{"formula": "NaLi2PdAg2", "sg": "P4/mmm", "xc": "r²SCAN", "phonon-limited resistivity at 300 K [μΩ cm]": 5}
{"formula": "CaZn7O8", "sg": "P3m1", "xc": "r2SCAN, Reuss's bound at 300 K", "Reuss bulk modulus at 300 K by r2SCAN [GPa]": 132.3}